Calculated properties

tetragonal lanthanum yttrium aluminum oxide (LaYAl$_{2}$O$_{6}$) (P4/mmm) / revPBE / hole mass (harmonic mean over directions) 0.828 m_e
orthorhombic magnesium manganese selenide (MgMn$_{2}$Se$_{3}$) (Cmcm), -1.5% (001) biaxial strain / PET-OMat-S (machine-learned potential) / volume 20.1 Å³/atom
Ca2SO (P4/mmm) / PBEsol / density 2.891 g/cm³ / mean distance to the nearest neighbour 2.639 Å / lattice constant a 3.732 Å / lattice constant c 5.287 Å / mean distance from the Ca site to its 6 nearest neighbours 2.641 Å
tetragonal barium chromium tantalum oxide (Ba$_{3}$CrTaO$_{7}$) (I4mm) / PBE+U / formation energy -3.14 eV/atom
niobium selenide (NbSe$_{2}$), atomically thin sheet, under an in-plane biaxial strain of -2.4% / SevenNet-0 (machine-learned potential) / energy relative to the unstrained cell 12.46 meV/atom / mean in-plane stress, positive in tension -2.400 N/m
monoclinic AlAs$_{2}$In$_{2}$P (Cm), under 8 GPa / PBE / mean electron effective mass 0.08 m_e
cubic potassium silver iron fluoride (K$_{2}$AgFeF$_{6}$) (Fm$\bar{3}$m) / PBE+U (remark: not the ground state; doubtful) / hole mass (harmonic mean over directions) 1.701 m_e
orthorhombic hafnium zirconium titanium oxide (HfZr$_{2}$TiO$_{8}$) (C222), -3% [100] uniaxial strain, lateral dimensions fixed / PBEsol / energy relative to the unstrained cell 10.91 meV/atom / uniaxial stress, positive in tension -8.589 GPa
hcp Nb / PBE / density of states within about 0.2 eV of the Fermi level 1.415 states/eV per atom / mean Fermi velocity 4.606 10⁵ m/s / energy relative to the bcc structure 291.9 meV/atom
TiNb2N3 (C2/c) / r²SCAN / formation energy -1.41 eV/atom
MnFeP2 (Cm) / AM05 (remark: doubtful: it includes the strain energy of another functional's geometry) / energy relative to the Pmn21 order 3.591 meV/atom
monoclinic ZrO2 (P21/c) / PBE0@PBE / calculated band gap 6.32 eV; vs experiment: band gap 5.83 eV (monoclinic, direct)